HfMoN₂ (space group P-6m2) by PW91 -> DOS within ~0.2 eV of E_F 0.419 states/eV per atom, average band velocity magnitude at E_F 4.769 10⁵ m/s
ZrRe2 (space group P63/mmc), neutral Zr vacancy, 36-atom cell by r²SCAN -> average outward movement of the atoms coordinating the defect site -0.043 angstrom, maximum host-atom displacement 0.184 angstrom
TaWSe₄ (space group C2/m) by PBE+D3(BJ) -> formation enthalpy -0.7 eV atom⁻¹
KMgSb(100) surface (space group P4/nmm), t_film = 4.8 Å by HSE06@PBE -> calculated VBM–CBM gap 1.6 eV
VSnO₄(100) surface (space group Cmmm), t_film = 6.5 Å by GGA-PBEsol -> specific surface energy 0.8 J m⁻²
TaSnS₂Se₂ (space group Pm), Cl_Se center (next to 2 Sn and 1 Ta), site fraction 1/8 by LDA (remark: doubtful: it includes the strain energy of another functional's geometry) -> substitution energy -1.4 eV
In2GaN3 (space group Cm), Pb substituting for Ga (site 2 of 2), 16.7% Pb by GGA-PBEsol -> lattice constant a 12.72 angstrom, lattice parameter b 3.446 angstrom, lattice parameter c 8.179 angstrom, average distance from the dopant site to its 4 nearest neighbors 2.233 angstrom, change in average atomic volume 2.952 %
Al₃B₅N₈ (space group Cm), v_Al⁰ center (site 1 of 3), calculated in a cell of 32 atoms by r²SCAN (remark: doubtful: the moment doesn't fit the electron count, so bands are partly filled on this k-mesh) -> calculated largest eigenvalue gap in the neighborhood of the Fermi level 2.131 eV, calculated electronic gap between occupied and empty levels 0.000 eV
ordered Sn₀.₃₇₅Ge₀.₆₂₅ (space group P-43m) by LDA -> atomic volume 26 Å³/atom
yttrium platinum antimonide(110) surface (space group F-43m), t_film = 6.9 Å by r2SCAN+rVV10 (remark: doubtful) -> work function Φ 3.7 eV
herzenbergite (stannous sulfide), two-dimensional crystal, layer count 3 by LDA -> CBM depth below vacuum 3.8 eV; vs observed: SnS (Pnma): electron affinity = 3.65 eV (single crystal, 300 K, XPS and IPES)
BiSb₃Te₆, two-dimensional crystal by r²SCAN -> ionisation energy 4.7 eV
rock-salt vanadium(IV) carbide(001) surface (space group Fm-3m), t_film = 16.5 Å by LDA (remark: doubtful: it includes the strain energy of another functional's geometry) -> specific surface energy 1.7 J m⁻²; vs observed: VC (Fm-3m): mean surface energy = 1.35 J/m²
dicopper oxide (space group P4₂/nnm), v_O⁰ center, +0.8% biaxial (001) strain, 24-atom supercell, Cu-rich conditions by PET-OMat-S (machine-learned potential) -> defect formation enthalpy ΔH_f 0.9 eV
ordered Mg₀.₅Zn₀.₅O (space group Pmn2₁), Mn_Zn center, site fraction 1/8 by GGA-PBEsol -> lattice constant a 3.273 angstrom, lattice parameter b 5.621 angstrom, lattice parameter c 5.184 angstrom, average distance from the dopant site to its 4 nearest neighbors 2.026 angstrom, change in average atomic volume 0.568 %
RhTaO4 (space group I41md), (110) surface, 7.1 Å film by revTPSS -> ionisation energy 6.5 eV
Mg2CuAuF6 (space group Fm-3m) by PET-MAD-S 1.6 (machine-learned potential) -> atomic volume 12 Å³/atom
Al2CS (space group R3m), N substituting for C, 1 in 7 by GGA-PBEsol -> lattice constant a 3.415 angstrom, lattice parameter c 17.99 angstrom, average distance from the dopant site to its 4 nearest neighbors 1.979 angstrom, change in average atomic volume -1.641 %
SbTiO₃(11-20) surface (space group R3m), t_film = 8.5 Å by r²SCAN (remark: doubtful) -> specific surface energy 0.3 J m⁻²
WMoN2 (space group P3m1), neutral Mo vacancy (site 1 of 2), 32-atom cell, from the pure elements by GGA-PBEsol -> defect formation enthalpy ΔH_f 0.9 eV
cubic Laves phase YIr₂, Zr_Y center, doped with 12.5% zirconium by r²SCAN (remark: doubtful: the average over energy may be far from the value at the Fermi level itself, and can even change the other way) -> DOS within ~0.4 eV of E_F 0.706 states/eV per atom
Fe₂Ni (space group C2/m) by r²SCAN -> magnetic moment 2.0 Bohr magnetons per atom
Bi₃SbTe₆ (space group Pm), two-dimensional crystal, layer count 2 by PBEsol+D3 -> ionisation energy 5.1 eV
Al3InBP5 (space group Cm) by GFN1-xTB (tight binding) -> atomic volume 20 Å³/atom